{"formula": "SnNi2Ti2Sb", "sg": "I-42d", "case": "evaluated at temperature T = 600 K", "xc": "r2SCAN meta-GGA", "remark": "metallic, and in good metals electrons carry most of the heat; the lattice part leaves out scattering by electrons, so may be too high", "lattice thermal conductivity κL [W m⁻¹ K⁻¹]": 6.0, "lattice thermal conductivity κl in the absence of isotopic disorder [W m⁻¹ K⁻¹]": 6.1, "lattice thermal conductivity of a polycrystal with 100 nm grains [W m⁻¹ K⁻¹]": 4.2, "lattice thermal diffusivity [mm²/s]": 2.5, "constant-volume volumetric heat capacity ρc_v [MJ/(m³ K)]": 2.37, "heat-capacity-weighted anharmonic linewidth (% of frequency)": 1.5}
{"formula": "Zn2BaO3", "sg": "Immm", "xc": "r2SCAN meta-GGA", "mean phonon frequency ⟨ω⟩ for Ba atoms [cm-1]": 102, "mean phonon frequency ⟨ω⟩ for Zn atoms [cm-1]": 181, "mean phonon frequency ⟨ω⟩ for O atoms [cm-1]": 353}
{"formula": "LaLiGe2", "sg": "Pnma", "xc": "r2SCAN+SOC", "remark": "The undoped crystal's own electrons and holes change the coefficient by 10 μV/K or more up to 10²¹ per cm³ at 300 K, up to 10²¹ at 600 K and up to 10²¹ at 900 K, and the second set's often at heavier doping and lower temperature too. Those values, of which some even have their sign reversed, hang on the overlap, and on giving electrons and holes the same relaxation time. r2SCAN can close a real gap. HSE06 gives these bands no gap", "Seebeck coefficient at zero doping and T = 300 K [μV K⁻¹]": 5, "Seebeck coefficient at zero doping and T = 600 K [μV K⁻¹]": 4, "Seebeck coefficient at zero doping and T = 900 K [μV K⁻¹]": -5}
{"formula": "In(NH3)(NH2)F2", "sg": "P21/c", "xc": "r2SCAN and r2SCAN+rVV10", "static dielectric constant ε0": 6}